Computed values

Task: estimate the DFT (PBEsol) result for orthorhombic Ga$_8$Zn$_4$Mn (space group Immm).
Answer: ΔH$_f$ 0.00 eV/atom

Task: estimate the MS0 result for orthorhombic Y$_2$LiNaF$_8$ (space group Cmcm) (remark: doubtful: it includes the strain energy of another functional's geometry).
Answer: ΔH$_f$ -3.82 eV/atom

Q: What does vdW-DF3-opt1 give for RbK2I3 (space group Immm)?
A: The ΔH$_f$ is -1.78 eV/atom.

Task: estimate the DFT (r2SCAN) result for SnTeO5 (space group C2/c).
Answer: ΔH$_f$ -1.17 eV/atom

Task: estimate the DFT (r2SCAN) result for rhombohedral MgCs$_4$As$_2$ (space group R$\bar{3}$m).
Answer: ΔH$_f$ -0.55 eV/atom

Q: What does MACE-MPA-0 (machine-learned potential) give for tetragonal ZnMnHg4Mg2Te8 (space group #121)?
A: The ΔH$_f$ is -0.39 eV/atom.

Q: What does N12 give for monoclinic ZrLaTe$_3$ (space group C2/m) (remark: doubtful: it includes the strain energy of another functional's geometry)?
A: The ΔH$_f$ is -1.14 eV/atom.

Q: What does DFT (PBEsol) give for monoclinic Pd$_3$MgP (space group P2$_1$/m)?
A: The ΔH$_f$ is -0.61 eV/atom.

Task: estimate the SevenNet-l3i5 (machine-learned potential) result for tetragonal SnAg$_2$MgSe$_4$ (space group I$\bar{4}$2m).
Answer: ΔH$_f$ -0.49 eV/atom

Q: What does r2SCAN+SOC give for tetragonal PtCaSiGe$_2$ (space group I4mm) (remark: doubtful: it includes the strain energy of another functional's geometry)?
A: The ΔH$_f$ is -0.61 eV/atom.

Q: What does hybrid DFT (HSE06) give for orthorhombic Si$_3$Ge$_2$C (space group Cmc2$_1$)?
A: The ΔH$_f$ is 0.09 eV/atom.

Q: What does DFT (LDA) give for K3NbO2Se2 (space group Fmm2) (remark: doubtful: it includes the strain energy of another functional's geometry)?
A: The ΔH$_f$ is -1.78 eV/atom.

Q: What does DFT (PBEsol) give for trigonal Al$_4$CuAg$_2$Ir (space group P3m1)?
A: The ΔH$_f$ is -0.29 eV/atom.

Task: estimate the TM result for monoclinic Cd1 Hg3 S1 Se1 Te2 (space group Pm, no. 6) (remark: doubtful: it includes the strain energy of another functional's geometry).
Answer: ΔH$_f$ -0.16 eV/atom

Q: What does HSE06+D3(BJ) give for monoclinic MoZrSe$_4$ (space group Cm) (remark: doubtful: it includes the strain energy of another functional's geometry)?
A: The ΔH$_f$ is -0.99 eV/atom.

Task: estimate the DFT (LDA) result for monoclinic GaAl$_4$InSe$_5$S (space group Cm) (remark: doubtful: it includes the strain energy of another functional's geometry).
Answer: ΔH$_f$ -0.66 eV/atom